LaFeGe3 (I4mm) by r2SCAN -> energy of formation -0.45 eV per atom
ZnO (zinc oxide) by HSE06 -> energy of formation -1.54 eV per atom [measured: formation enthalpy = -348 kJ/mol (zincite, 298 K)]
KNaAs2Te2O12 (P312) by r2SCAN+rVV10 -> energy of formation -1.45 eV per atom
InI2Br (C2/m) by r2SCAN+rVV10 -> energy of formation -0.67 eV per atom